Simulation summary

Q: What does r2SCAN+U give for Cs$_2$KNi$_3$O$_6$ (space group P6/mmm)?
A: The total magnetic moment per atom is 0.00 μ_B/atom.

Q: What does r2SCAN give for Nb$_{12}$SnGe$_3$ (space group R$\bar{3}$c)?
A: The total magnetic moment per atom is 0.00 μ_B/atom.

Task: estimate the HSE06 result for CaMgSn$_3$O$_8$ (space group P6$_3$mc).
Answer: total magnetic moment per atom 0.00 μ_B/atom

Task: estimate the r2SCAN+rVV10 result for BeP$_2$ (space group I4$_1$/amd).
Answer: total magnetic moment per atom 0.00 μ_B/atom

Task: estimate the r2SCAN+rVV10 result for La3Sb2S (space group P-3m1).
Answer: total magnetic moment per atom 0.00 μ_B/atom

Q: What does r2SCAN give for Ta$_5$Ru$_3$ (space group R$\bar{3}$m)?
A: The total magnetic moment per atom is 0.00 μ_B/atom.

Q: What does HSE06+D3 give for SrSnS$_3$ (space group Pnma)?
A: The total magnetic moment per atom is 0.00 μ_B/atom.

Q: What does PBE0 give for Sr2ZrGeO6 (space group Fm-3m)?
A: The total magnetic moment per atom is 0.00 μ_B/atom.

Task: estimate the r2SCAN+U result for Ru$_2$WO$_6$ (space group Pna2$_1$).
Answer: total magnetic moment per atom 0.00 μ_B/atom

Q: What does r2SCAN+U give for Ba6SrNi2O9 (space group I4mm)?
A: The total magnetic moment per atom is 0.00 μ_B/atom.

Task: estimate the r2SCAN+U result for CrHfSbO6 (space group P42nm).
Answer: total magnetic moment per atom 0.00 μ_B/atom

Q: What does HSE06+D3 give for HfTi$_3$O$_8$ (space group P$\bar{4}$m2)?
A: The total magnetic moment per atom is 0.00 μ_B/atom.

Q: What does r2SCAN give for AlCrP$_2$O$_2$N$_4$ (space group P$\bar{1}$)?
A: The total magnetic moment per atom is 0.00 μ_B/atom.

Task: estimate the r2SCAN result for Sc$_2$Mg$_3$N (space group P$\bar{3}$m1).
Answer: total magnetic moment per atom 0.00 μ_B/atom

Q: What does r2SCAN give for Na4Ag3Al10Si4 (space group P4/nmm)?
A: The total magnetic moment per atom is 0.00 μ_B/atom.

Q: What does r2SCAN+rVV10 give for Sr$_2$BiF$_2$ (space group I4/mmm)?
A: The total magnetic moment per atom is 0.00 μ_B/atom.